Simulation summary

h-boron nitride (P63/mmc), O_N–O_N pair, at the measured lattice, charge 0, C1 symmetry by HSE06 => average O–B bond length (2 bonds) for the defect O atom farther from its nearest B 1.378 angstrom, average O–B bond length (2 bonds) for the defect O atom closer to its nearest B 1.379 angstrom